Calculations on interstitial O in alpha-cristobalite SiO2 (space group P41212) with r2SCAN yield a binding energy of a single interstitial O atom of -1.67 eV, a volume change on inserting one O atom of 34.2 Å3 and a net cell magnetic moment change ΔM for one added O atom of 0.00 μB. With r2SCAN, we obtain for the (11-20) surface plane of MgMnO<sub>3</sub> (space group R3c) an ionization potential (IP) of 6.41 eV. With r2SCAN, we obtain for Fe14CoGa (space group Cmmm) a net magnetic moment μ of 2.40 μB per atom. Calculations on NaCd<sub>2</sub>AlO<sub>4</sub> (space group Pmn2<sub>1</sub>) with r2SCAN yield a theoretical density of 4.96 g/cc, an energy above the lowest-energy combination of other phases of 51 meV atom⁻¹ and an atomization energy per atom of 4.25 eV atom⁻¹. Calculations on the (012) surface plane of Mo<sub>2</sub>P (dimolybdenum phosphide) (space group Pnma) with r2SCAN yield a work function φ of 4.36 eV. With r2SCAN+U, we obtain for V<sub>5</sub>O<sub>12</sub> (space group P2<sub>1</sub>/c) a V/N of 14.7 Å3/atom. With r2SCAN, we obtain for Ag15HgMoO4(AsO4)(SO4)2Te4 (space group P1) a theoretical density of 6.84 g/cc and an atomization energy per atom of 3.59 eV atom⁻¹. With PBEsol, we obtain for interstitial C in Ni4Ge3As (space group Pm) a binding energy of a single interstitial C atom of -3.03 eV, a volume change on inserting one C atom of 10.5 Å3 and a net cell magnetic moment change ΔM for one added C atom of 0.00 μB. Calculations on orthorhombic ZnGeN2 (space group Pna21) with HSE06 yield a theoretical E<sub>gap</sub> of 3.25 eV. In experiments on ZnGeN2 (Pna21), the band gap is 3.2 eV. With r2SCAN+rVV10, we obtain for Sr<sub>16</sub>AgAu<sub>28</sub> (space group P2/m) a V/N of 25.3 Å3/atom. With r2SCAN+rVV10, we obtain for CoTa<sub>2</sub>F<sub>12</sub>·2H<sub>2</sub>O (space group P-1) an E<sub>f</sub> of -2.66 eV atom⁻¹. Calculations on ThTe<sub>4</sub> (space group P2<sub>1</sub>/m) with r2SCAN+rVV10 yield a V/N of 38.4 Å3/atom.